Relaxed structures from a DFT study of As on B's site next to Si on B's site in BAs (F-43m)

They can include metastable forms, forms that only their symmetry keeps from distorting, and reference structures, such as a clean host or a free molecule. Many lattices were held, and may come from another functional. Learned potentials proposed many of the starting structures, and made any amorphous part.

A supercell with the defect (109 As, 106 B and 1 Si atoms, charge -1), relaxed in r2SCAN:
216
Lattice="0 14.3535 0 -14.3535 0 0 0 0 14.3535" pbc="T T T"
As -13.899 14.299 0.41
As -10.63 13.004 1.069
As -8.367 1.195 1.194
As -3.585 1.198 1.187
As -5.98 3.59 1.194
As -1.256 3.633 1.186
As -10.685 3.682 1.179
As -13.158 5.989 1.197
As -8.336 6.014 1.196
As -3.605 5.996 1.196
As -10.756 8.366 1.196
As -5.969 8.369 1.195
As -1.199 8.366 1.196
As -8.336 10.731 1.193
As -3.606 10.746 1.196
As -13.153 10.754 1.198
As -5.978 13.158 1.192
As -1.328 13.001 1.33
As -12.854 1.951 1.533
Si -12.133 14.265 2.207
B -7.173 0 2.389
B -9.55 2.412 2.384
B -4.782 2.39 2.388
B -11.951 4.82 2.402
B -7.167 4.792 2.392
B -2.42 4.817 2.389
B -9.556 7.185 2.395
B -4.792 7.176 2.392
B -0.002 7.179 2.396
B -2.414 9.541 2.394
B -11.959 9.56 2.392
B -7.154 9.553 2.391
B -9.511 11.916 2.394
B -4.787 11.96 2.392
B -2.424 14.349 2.41
B -0.109 2.587 2.488
B -0.062 11.848 2.455
As -10.713 1.224 3.64
As -5.981 1.197 3.589
As -1.206 1.207 3.584
As -8.365 3.596 3.584
As -3.591 3.592 3.586
As -10.757 6 3.598
As -5.979 5.98 3.59
As -1.206 5.996 3.599
As -13.156 8.366 3.596
As -8.366 8.375 3.591
As -3.605 8.363 3.592
As -1.233 10.686 3.632
As -10.762 10.759 3.589
As -5.979 10.763 3.59
As -8.364 13.159 3.591
As -3.606 13.156 3.607
As -13.177 3.689 3.672
As -13.284 13.013 3.717
B -9.535 0.008 4.813
B -4.795 0.002 4.796
B -0.036 0.001 4.821
B -11.968 2.414 4.8
B -7.176 2.394 4.785
B -2.395 2.396 4.79
B -9.57 4.786 4.784
B -4.786 4.785 4.786
B -11.957 7.185 4.798
B -7.176 7.174 4.785
B -2.4 7.181 4.79
B -0.003 9.535 4.815
B -9.564 9.568 4.787
B -4.788 9.568 4.786
B -11.957 11.924 4.833
B -2.404 11.95 4.793
B -7.175 11.962 4.784
B -0.012 4.858 4.855
As -13.16 1.198 5.986
As -8.356 1.192 5.997
As -3.595 1.2 5.986
As -10.77 3.597 5.989
As -5.982 3.589 5.981
As -1.2 3.598 5.993
As -13.16 6.015 6.02
As -8.373 5.979 5.981
As -3.591 5.979 5.982
As -10.762 8.375 5.987
As -5.983 8.371 5.982
As -1.2 8.357 6.003
As -13.16 10.735 6.012
As -8.372 10.767 5.98
As -3.598 10.76 5.987
As -10.761 13.161 5.987
As -5.985 13.157 5.987
As -1.224 13.155 6.004
B -11.963 0.001 7.178
B -7.169 0.003 7.182
B -2.408 0.002 7.189
B -9.568 2.394 7.177
B -4.79 2.396 7.178
B -0.005 2.393 7.179
B -11.961 4.792 7.186
B -7.177 4.784 7.176
B -2.4 4.785 7.183
B -9.567 7.174 7.177
B -4.785 7.176 7.177
B -0.002 7.186 7.202
B -11.958 9.555 7.195
B -7.177 9.569 7.175
B -2.395 9.569 7.18
B -9.568 11.961 7.177
B -4.787 11.961 7.179
B -0.004 11.959 7.183
As -10.765 1.196 8.373
As -5.987 1.196 8.369
As -1.202 1.196 8.375
As -13.16 3.589 8.375
As -8.374 3.588 8.372
As -3.594 3.589 8.376
As -10.765 5.979 8.374
As -5.982 5.98 8.372
As -1.198 5.982 8.375
As -13.16 8.368 8.381
As -8.371 8.37 8.37
As -3.59 8.371 8.375
As -10.762 10.762 8.373
As -5.981 10.763 8.372
As -1.2 10.763 8.375
As -13.16 13.157 8.373
As -8.365 13.157 8.366
As -3.599 13.159 8.377
B -9.555 -0.001 9.555
B -4.8 0.009 9.552
B -11.965 2.388 9.573
B -7.177 2.395 9.566
B -2.398 2.395 9.567
B -9.568 4.783 9.568
B -4.786 4.786 9.569
B -0.005 4.791 9.562
B -11.96 7.175 9.56
B -7.175 7.176 9.567
B -2.394 7.176 9.57
B -9.565 9.566 9.563
B -4.784 9.569 9.568
B 0 9.555 9.555
B -11.959 11.957 9.563
B -7.172 11.96 9.564
B -2.394 11.965 9.569
B -0.003 14.352 9.569
As -3.608 1.193 10.744
As -10.761 8.36 10.747
As -13.159 10.737 10.737
As -10.742 13.152 10.744
As -13.167 1.192 10.772
As -8.37 1.197 10.762
As -10.769 3.589 10.765
As -5.98 3.588 10.761
As -1.197 3.595 10.756
As -13.158 5.992 10.751
As -8.371 5.977 10.762
As -3.589 5.979 10.765
As -5.978 8.371 10.763
As -1.197 8.371 10.763
As -8.365 10.758 10.754
As -3.588 10.766 10.764
As -5.975 13.159 10.754
As -1.206 13.164 10.764
B -7.162 0 11.944
B -2.422 0.027 11.931
B -0.028 2.401 11.946
B -11.965 4.81 11.94
B -11.957 9.538 11.935
B -9.557 11.947 11.947
B -0.011 11.918 11.911
B -11.937 14.337 11.922
B -9.57 2.391 11.963
B -4.786 2.395 11.955
B -7.171 4.784 11.955
B -2.393 4.785 11.959
B -9.563 7.179 11.952
B -4.783 7.175 11.959
B -0.002 7.178 11.957
B -7.171 9.567 11.957
B -2.393 9.566 11.959
B -4.782 11.964 11.958
As -13.016 12.968 12.996
As -1.268 1.23 13.102
As -13.17 3.624 13.111
As -10.756 5.992 13.15
As -10.719 10.681 13.119
As -8.347 13.152 13.128
As -3.588 13.165 13.147
As -10.778 1.193 13.156
As -5.978 1.196 13.152
As -8.364 3.595 13.155
As -3.602 3.6 13.156
As -5.98 5.982 13.156
As -1.201 5.986 13.154
As -13.157 8.366 13.153
As -8.35 8.356 13.153
As -3.589 8.371 13.155
As -5.975 10.762 13.152
As -1.197 10.758 13.153
B -4.782 0 14.349
B -7.173 2.392 14.348
B -2.417 2.409 14.325
B -11.875 2.57 14.267
B -9.504 4.849 14.342
B -4.794 4.796 14.347
B -7.15 7.188 14.349
B -9.534 9.532 14.346
B -4.789 9.56 14.349
B -11.896 11.842 14.287
B -2.425 11.934 14.341
B -7.166 11.957 14.347
B -9.528 14.348 14.316
B -0.006 4.796 14.351
B -11.957 7.178 14.351
B -2.396 7.178 14.351
B -14.352 9.563 14.352
